DFT results

The (010) surface of CoSi (P21/c) (8.7 Å film) was studied in WC (remark: doubtful: it includes the strain energy of another functional's geometry), where its surface energy σ equals 2.41 J/m^2.
Within TPSS, tetragonal Te₄Ti₅ (I4/m, tetragonal) is found to have a DOS near EF (about ±0.4 eV) of 0.898 states/eV per atom.